Computed values

MnFe(BO3)2 [P-1, #2]
functional: r2SCAN+U
effective density of states in the valence band at room temperature: 2.2e+19 cm⁻³
ΔE to next VB (same spin): 0.75 eV
separation of the valence-band edges of the two spin channels: 0.56 eV